Calculated properties

Crystal & Symmetry & Case & Method & Remark & Result \\
\hline
Hg$_{2}$CuPCl$_{2}$ & I$\bar{4}$2d, No. 122 & - & DFT-HSE06 & - & computed band gap 1.6 eV \\
V$_{4}$CrNaO$_{12}$ & C2/c, No. 15 & - & r²SCAN+U & - & overpotential for the oxygen evolution reaction (OER) 0.59 V; free energy change from *OH to *O 1.17 eV; ΔG(*OH) 1.17 eV \\
Ti$_{3}$HfPb$_{4}$O$_{16}$ & P2/c, No. 13 & - & r²SCAN+rVV10 & - & E$_{f}$ -2.2 eV per atom \\
Zr4CuP5 & P2/m & - & DFT-r2SCAN & - & compression modulus 112 GPa \\
Bi2O(SeO3)(SeO4) & C2/c & - & HSE06+D3 & - & magnetic moment per atom 0.0 μB/atom \\
CaSrBN$_{2}$Cl & R3m, No. 160 & - & r²SCAN+U ΔSCF, scaled to measurement & - & est. first 4f-to-5d transition energy of Ce(III) in absorption 2.81 eV \\
CoSi4 & P3121 & - & DFT-r2SCAN & - & cell volume per atom 14 Å³/atom \\
ZnThAsN & R$\bar{3}$m, No. 166 & (0001) surface, atoms: as cut & r²SCAN+rVV10 & - & semilocal ionization energy 3.88 eV; semilocal EA 2.93 eV \\
Nd$_{5}$CSe$_{4}$ & C2/m, No. 12 & (10$\bar{1}$) surface & DFT-r2SCAN & on (10−1), N next to Nd, H to C & energy of dissociatively adsorbed NH$_{3}$ with adjacent fragments, using the r²SCAN functional -1.84 eV \\
Al$_{4}$Tl$_{8}$Si$_{2}$Te$_{3}$Se$_{11}$ & P1, No. 1 & - & r²SCAN+rVV10 & - & cell volume per atom 28 Å³/atom \\
Pd$_{3}$IrSb$_{4}$ & P$\bar{3}$m1, No. 164 & - & DFT-r2SCAN & - & magnetic moment per atom 0.0 μB/atom \\
CaLaCoNiAl4 & P21/m & - & DFT-PBEsol & - & magnetic moment per atom 0.0 μB/atom \\